HSE06 ΔSCF on r2SCAN+rVV10 geometries predicts that a surface Al atom (bonded to 3 O, and to Br of the adsorbate; 0.5 Å above the adsorbate-free surface's top heavy atom) beside reacted HBr (split into Br (on Al) and H (on O)) on bare, unpassivated (0001) surface of the α polymorph of Al2O3 (at a coverage of 0.73/nm²) (remark: its lab check passed, but had no case like this; its calibration, in a metal, may not carry over; other products may be lower) has an Al 2p3/2 binding energy (referenced to the vacuum level of the adsorbate-free surface, calibrated to one measured line) of 78.63 eV.